DFT results

Calculations on K4Sc3PaS8 (R-3m) with r²SCAN yield a formation energy per atom of -1.95 eV per atom.
Calculations on the strontium zinc aluminum silicide SrZn2AlSi (Imm2) with r²SCAN yield a formation energy per atom of -0.36 eV per atom.
Calculations on Sr3Ag4Au4 (Immm) with r²SCAN yield a formation energy per atom of -0.49 eV per atom.
Calculations on Sc4ZnC2Sb (P-6m2) with r²SCAN yield a formation energy per atom of -0.65 eV per atom.
Calculations on TbZn12 intermetallic (I4/mmm) with r²SCAN yield a formation energy per atom of -0.22 eV per atom.
Calculations on Ba3Pd4Zn2In2 intermetallic (P-3m1) with r²SCAN yield a formation energy per atom of -0.53 eV per atom.
With r²SCAN, we obtain for La2NiGa2 (C2/m) a formation energy per atom of -0.58 eV per atom.
With r²SCAN, we obtain for Na2Cu(SeO4)2 (P-1) a formation energy per atom of -1.14 eV per atom.
Calculations on HfPt5Au2 intermetallic (I4/mmm) with r²SCAN yield a formation energy per atom of -0.56 eV per atom.
Calculations on CuZnAl intermetallic (Pnma) with r²SCAN yield a formation energy per atom of -0.08 eV per atom.
With r²SCAN, we obtain for Y13Ag2 (P-1) a formation energy per atom of -0.01 eV per atom.
With r²SCAN, we obtain for BaCaMgGa (F-43m) a formation energy per atom of -0.20 eV per atom.
With r²SCAN, we obtain for Ba2OF2 (P42/mcm) a formation energy per atom of -3.51 eV per atom.
Calculations on Y3Mg3PdCu2 intermetallic (P-62m) with r²SCAN yield a formation energy per atom of -0.35 eV per atom.
Calculations on Ba3Ni(CN)3 (P63/m) with r²SCAN yield a formation energy per atom of -0.67 eV per atom.
With r²SCAN, we obtain for Y3Co intermetallic (Pnma) a formation energy per atom of -0.03 eV per atom.